Calculated properties

At the DFT-r2SCAN level, monoclinic ordered Si0.25Ge0.75O2 (space group C2) shows an electron effective mass of 0.50 electron masses.

At the r2SCAN+rVV10 level, trigonal ordered InTe0.5Se0.25S0.25 (space group P3m1) shows an electron effective mass of 0.07 electron masses.

According to DFT-PBE, monoclinic Ge1 O6 Si1 Sn1 (space group P2) has an electron effective mass of 0.48 electron masses.

At the LDA+U level, monoclinic Bi1 Br2 Cu1 I2 (space group P2/m) (at 1.5 GPa) shows an electron effective mass of 0.40 electron masses.

According to DFT (LDA), cubic Cs2 F6 Pd1 (space group Fm-3m) (on the lattice of Rb2PdF6) has an electron effective mass of 1.87 electron masses.

At the DFT-PBEsol level, rhombohedral ordered CsTlI1.5Cl1.5 (space group R3m) (+1% biaxial strain in the (0001) plane, other dimensions held) (remark: doubtful) shows an electron effective mass of 0.26 electron masses.

At the DFT-r2SCAN level, Lu3GeN3O2 (space group Fmm2) (remark: doubtful) shows an electron effective mass of 0.65 electron masses.

At the GLLB-SC level, trigonal C2 Na2 Pd1 (space group P-3m1) (-2% biaxial strain in the (0001) plane) shows an electron effective mass of 0.30 electron masses.

According to DFT-PBE, Ca2ZrTiO6 (space group I4/m) (remark: doubtful) has an electron effective mass of 1.03 electron masses.

According to DFT-r2SCAN, zinc-blende SnC (space group F-43m) has an electron effective mass of 0.09 electron masses.

According to DFT-PBEsol, orthorhombic Ge1 O6 Pb1 Ti1 Zr1 (space group Pmm2) (remark: doubtful) has an electron effective mass of 0.42 electron masses.

According to DFT (LDA), monoclinic Cl4 Cu1 Sb1 (space group C2/m) has an electron effective mass of 0.63 electron masses.

At the DFT-r2SCAN level, a sheet of WMo3S8 shows an electron effective mass of 0.40 electron masses.

At the DFT-PBE level, monoclinic Ge1 O7 Si1 Y2 (space group Cm) (-1% biaxial strain in the (010) plane) shows an electron effective mass of 0.49 electron masses.

According to DFT (LDA), monoclinic ordered Zr0.5Ti0.5O2 (space group Pc) (-3.6% biaxial strain in the (010) plane) has an electron effective mass of 2.08 electron masses.

At the DFT-PBEsol level, orthorhombic ScNbO4 (scandium niobate) (space group Cmmm) (+3.6% shear strain between [100] and [001]) shows an electron effective mass of 0.82 electron masses.